Calculated properties

crystal  symmetry  case  method  result
UKF<sub>6</sub>  R-3, #148  (11-20) surface plane, 7.7 Å film  HSE06 hybrid DFT  ionization energy 8.81 eV
Nb<sub>3</sub>Ti<sub>2</sub>N<sub>5</sub>  C2/m, #12  -  r2SCAN meta-GGA  minimum nearest-neighbour distance 2.114 Å
Pb<sub>4</sub>S<sub>3</sub>Se  P2<sub>1</sub>/m, #11  (100) surface plane, 7.9 Å film  r2SCAN meta-GGA  E<sub>vac</sub> − E<sub>CBM</sub> 3.20 eV
Pd2Au3Cu  C2/m  -  HSE06 hybrid DFT  density of states within about 0.4 eV of the Fermi energy 0.271 states/eV per atom